DFT results

We ran DFT-PBEsol on MoPdGa (space group P-6m2, No. 187) and found that its resistivity from phonons at 300 K (in the basal plane) is 46.94 μΩ cm, its resistivity from phonons at 300 K (along c) is 42.39 μΩ cm, its electron-phonon coupling constant λ is 0.929 and its electrons' mean free path at 300 K is 2.438 nm.
When Zr$_2$Ru$_3$In (space group P4/mmm, No. 123) is calculated with DFT-r2SCAN, the resistivity from phonons at 300 K (in the basal plane) is 9.007 μΩ cm, the resistivity from phonons at 300 K (along c) is 9.419 μΩ cm, the electron-phonon coupling constant λ is 0.211 and the electrons' mean free path at 300 K is 18.86 nm.